DFT (PBEsol) run on tetragonal Ga4N2AsSb (No. 115), Ga_Sb×, 32-atom host supercell, chemical potentials taken from the elemental phases (remark: doubtful) finished: ΔE_f = -0.62 eV
DFT (PBEsol) run on rhombohedral Hf2AsP (No. 160), Vac_Hf× (site 2 of 2), 52-atom host supercell, chemical potentials taken from the elemental phases finished: ΔE_f = 3.81 eV
DFT-LDA run on monoclinic Sr3Ga3Al2 (No. 11), Vac_Sr× (15-fold site), 32-atom host supercell, chemical potentials taken from the elemental phases (remark: doubtful: it includes the strain energy of another functional's geometry) finished: ΔE_f = 2.66 eV
PET-OMat-S (machine-learned potential) run on hexagonal TlInSb4 (No. 191), Sb_Tl×, 36-atom host supercell, chemical potentials taken from the elemental phases finished: ΔE_f = 0.81 eV
r2SCAN+SOC run on rhombohedral Hf5Ga2N3 (No. 166), Vac_Hf× (site 3 of 3), 40-atom host supercell, chemical potentials taken from the elemental phases (remark: doubtful: it includes the strain energy of another functional's geometry) finished: ΔE_f = 2.55 eV
DFT (PBEsol) run on orthorhombic MgPt3 (No. 65), Mg_Pt× (next to 4 Mg and 8 Pt), Pt-rich limit, 32-atom supercell finished: ΔE_f = 1.70 eV
HSE06 hybrid DFT run on orthorhombic Nb2RuPd5 (No. 55), O_i×, 32-atom host supercell, chemical potentials taken from the elemental phases (remark: doubtful: it includes the strain energy of another functional's geometry) finished: ΔE_f = -0.68 eV
r2SCAN meta-GGA run on orthorhombic MgCdZn2Se4 (No. 25), Zn_Cd×, 32-atom host supercell, chemical potentials taken from the elemental phases finished: ΔE_f = -0.14 eV
r2SCAN+SOC run on cubic Ir7Zn (No. 225), Vac_Ir× (next to 10 Ir and 2 Zn), Zn-rich limit, 32-atom supercell (remark: doubtful) finished: ΔE_f = 1.64 eV
PET-MAD-S 1.6 (machine-learned potential) run on monoclinic Pb4SeTe3 (No. 12), Vac_Te× (site 1 of 3), 48-atom host supercell, chemical potentials taken from the elemental phases finished: ΔE_f = 2.33 eV
r2SCAN meta-GGA run on monoclinic Ti2PtNiGe2 (No. 6), Vac_Ti× (site 8 of 8), 48-atom host supercell, chemical potentials taken from the elemental phases finished: ΔE_f = 4.77 eV
DFT-LDA run on monoclinic Mg2Cd2ZnTe5 (No. 8), Vac_Cd× (site 2 of 2), 40-atom host supercell, chemical potentials taken from the elemental phases (remark: doubtful: it includes the strain energy of another functional's geometry) finished: ΔE_f = 2.82 eV
MS-B86bl run on cubic Fe12PtPd3 (No. 229), Vac_Fe×, 32-atom host supercell, chemical potentials taken from the elemental phases (remark: doubtful: it includes the strain energy of another functional's geometry) finished: ΔE_f = 1.19 eV
optB88-vdW run on monoclinic Pd3Ni3Ag2Sn4 (No. 10), Vac_Pd× (14-fold site), 24-atom host supercell, chemical potentials taken from the elemental phases (remark: doubtful: it includes the strain energy of another functional's geometry) finished: ΔE_f = 0.20 eV
PET-OMAD-S (machine-learned potential) run on tetragonal SrCa2YPt (No. 123), Vac_Y×, 30-atom host supercell, chemical potentials taken from the elemental phases finished: ΔE_f = 1.14 eV
DFT (PBEsol) run on tetragonal LiYS2 (No. 141), O_i×, 32-atom host supercell, chemical potentials taken from the elemental phases finished: ΔE_f = -1.14 eV